{"formula": "RuSi", "sg": "Pm-3m", "case": "Au migration by the vacancy mechanism, on Si's site, paired with a vacancy of Si", "xc": "PBEsol on r2SCAN geometries", "remark": "not checked against measurements; activation energies built on it missed their lab check", "activation energy for migration in three dimensions [eV]": 2.32, "energy of the highest solute–vacancy exchange transition state above the lowest-energy solute–vacancy pair [eV]": 2.32}
{"formula": "Ti2AlC", "sg": "P6_3/mmc, no. 194", "case": "vacancy-mediated Li diffusion, substituting for Al, as a complex with a vacant Al site", "xc": "PBEsol on r2SCAN geometries", "remark": "not checked against measurements; a structure wasn't relaxed in its final electronic state; activation energies built on it missed their lab check", "activation energy for migration within the (001) plane [eV]": 0.82, "energy of the highest solute–vacancy exchange transition state above the lowest-energy solute–vacancy pair [eV]": 0.45}
{"formula": "the Si vacancy on Mo/Si-terminated C11b MoSi2(110)", "case": "ideal cut", "xc": "GGA-PBEsol", "remark": "the same calculation in r2SCAN missed its lab check on pure metals' adatoms; this ideal face wouldn't be stable in equilibrium", "diffusion barrier Em along [-110] [eV]": 0.64, "barrier height for migration crosswise to [-110] [eV]": 0.66}
{"formula": "niobium nitride (NbN)", "sg": "P-6m2, no. 187", "case": "vacancy-mediated Be diffusion, substituting for Nb, as a complex with a vacant Nb site", "xc": "optB86b-vdW on r2SCAN geometries", "remark": "not checked against measurements; activation energies built on it missed their lab check", "activation energy for migration within the (001) plane [eV]": 2.86, "upper bound on the 3D migration barrier [eV]": 2.96, "energy of the highest solute–vacancy exchange transition state above the lowest-energy solute–vacancy pair [eV]": 0.85}
{"formula": "titanium silicon carbide (Ti3SiC2)", "sg": "P6_3/mmc, no. 194", "case": "vacancy-mediated Hf diffusion, substituting for Si, as a complex with a vacant Si site", "xc": "r²SCAN", "remark": "not checked against measurements; activation energies built on it missed their lab check", "activation energy for migration within the (001) plane [eV]": 1.10, "energy of the highest solute–vacancy exchange transition state above the lowest-energy solute–vacancy pair [eV]": 1.10}
{"formula": "diniobium nitride (Nb2N)", "sg": "P-31m, no. 162", "case": "vacancy-mediated Sb diffusion, substituting for Nb, as a complex with a vacant Nb site", "xc": "optB86b-vdW on r2SCAN geometries", "remark": "not checked against measurements; activation energies built on it missed their lab check", "activation energy for migration within the (001) plane [eV]": 3.99, "upper bound on the 3D migration barrier [eV]": 4.30, "energy of the highest solute–vacancy exchange transition state above the lowest-energy solute–vacancy pair [eV]": 4.02}
{"formula": "Ni2Al3", "sg": "P-3m1, no. 164", "case": "vacancy-mediated Fe diffusion, substituting for Al, as a complex with a vacant Al site", "xc": "RPBE on r2SCAN geometries", "remark": "not checked against measurements; activation energies built on it missed their lab check", "activation energy for migration within the (001) plane [eV]": 0.83, "upper bound on the 3D migration barrier [eV]": 0.92, "energy of the highest solute–vacancy exchange transition state above the lowest-energy solute–vacancy pair [eV]": 0.92}
{"formula": "divanadium nitride (V2N)", "sg": "P-31m, no. 162", "case": "Ta diffusing interstitially", "xc": "r²SCAN", "remark": "not checked against measurements; a lower path may be missing", "activation energy for migration within the (001) plane [eV]": 1.81, "upper bound on the 3D migration barrier [eV]": 2.74, "solution energy at the highest saddle point, relative to bulk Ta [eV]": 7.47, "migration barrier for purely interstitial diffusion, without occupying a host lattice site [eV]": 2.59}
{"formula": "wurtzite beryllium oxide", "sg": "P6_3mc, no. 186", "case": "F diffusing interstitially, path: the lowest for long-range travel, charge +1", "xc": "HSE", "remark": "not checked against measurements", "Em [eV]": 2.71}
{"formula": "ditantalum nitride (Ta2N)", "sg": "P-31m, no. 162", "case": "vacancy-mediated Cr diffusion, substituting for Ta, as a complex with a vacant Ta site", "xc": "optB86b-vdW on r2SCAN geometries", "remark": "not checked against measurements; activation energies built on it missed their lab check", "activation energy for migration within the (001) plane [eV]": 2.96, "upper bound on the 3D migration barrier [eV]": 3.61, "energy of the highest solute–vacancy exchange transition state above the lowest-energy solute–vacancy pair [eV]": 2.96}
{"formula": "diffusion of the interstitial F in bulk fluorite CoSi2", "xc": "r²SCAN", "remark": "not checked against measurements; some host atoms leave their sites in the lowest form", "migration energy barrier [eV]": 1.57}
{"formula": "iridium monosilicide (IrSi)", "sg": "Pnma, no. 62", "case": "Pd diffusing interstitially, short axis b, intermediate axis a, long axis c", "xc": "r²SCAN", "remark": "not checked against measurements", "diffusion barrier along [010] [eV]": 1.54, "activation energy for migration in three dimensions [eV]": 2.20, "solution energy at the highest saddle point, relative to bulk Pd [eV]": 3.38, "true interstitial energy above the ground-state configuration on a host lattice site [eV]": 0.60, "migration barrier for purely interstitial diffusion, without occupying a host lattice site [eV]": 1.36}